DFT results

Formula; Space group; System; Functional; Remark; Result; observed
BaLa3Al8; #156; -; PET-MAD-S 1.6 (machine-learned potential); -; mean atomic volume 23 A^3/atom; -
MgAu5As; #123; -; LDA; doubtful: it includes the strain energy of another functional's geometry; formation energy -0.1 eV per atom; -
KNa4CuO2Se; #123; +3% uniaxial strain along [001]; PBEsol; -; "lowest zone-centre optic mode frequency (negative when imaginary) 69.42 cm⁻¹; mean electronic dielectric constant ε_∞ 3.655; direction-averaged n(0) 1.912"; -
MnCo; #51; -; PBEsol; -; magnetic moment 0.0 μB per atom; -
BaPdRhGe2; #119; on the lattice of BaCoRhGe2; r2SCAN; -; "mean nearest-neighbor separation 2.631 Å; mean distance d_avg of the 4 nearest atoms from the Pd site 2.446 Å"; -
Ca2WO5; #12; on the lattice of Sr2WO5; HSE06; -; highest phonon frequency at q = 0 for the cell used in the calculation 925.3 cm⁻¹; -
V; Im-3m; started as bcc; LDA; -; "density of states within about 0.2 eV of the Fermi energy 1.697 states/eV per atom; mean Fermi velocity ⟨v_F⟩ 4.207 10⁵ m/s"; -
ruthenium ditelluride (RuTe2); #205; at 3 GPa; PBEsol; doubtful: two programs disagree under PBEsol; density of states within about 0.4 eV of the Fermi energy 0.630 states/eV per atom; -
Co2TiSi2; #139; -; PET-OMat-S (machine-learned potential); -; "C44 70.11 GPa; VRH Poisson's ratio 0.312; polycrystalline longitudinal sound velocity 6.907 km s⁻¹; transverse sound velocity v_t of the polycrystalline aggregate 3.607 km s⁻¹; elastic Debye temperature θ_D 512.9 K"; -
Ni3As2O8; #2; -; r2SCAN; -; "calculated density 4.951 g cm⁻³; mean nearest-neighbor separation 1.749 Å; lattice constant a 4.931 Å; b 5.387 Å; unit-cell parameter c 6.579 Å; mean distance d_avg of the 4 nearest atoms from the Ni site 1.973 Å"; Ni3As2O8 (xanthiosite, P21/c): density = 5.37 g/cm³ (measured specific gravity)
FeCo2Al4; #139; -; r2SCAN; doubtful; "transverse sound velocity v_t of the polycrystalline aggregate 4.474 km s⁻¹; elastic Debye temperature θ_D 624.0 K"; -
YNi4Sn; Cmmm; on the lattice of YNi4Ge; HSE06; -; lowest zone-centre optic mode frequency (negative when imaginary) 73.23 cm⁻¹; -
Ag2HgGeSe3Te; #8; -; LDA; -; formation energy -0.1 eV per atom; -
TlMgZnBO3Br2; #146; -; PBEsol; -; ε(0) 8; -
Al3P2Sb; I-4m2; +2% biaxial strain in the (001) plane, other dimensions held; HSE06; -; theoretical bandgap 1.8 eV; -
CaYNO; #123; -; WC; -; theoretical bandgap 0.6 eV; -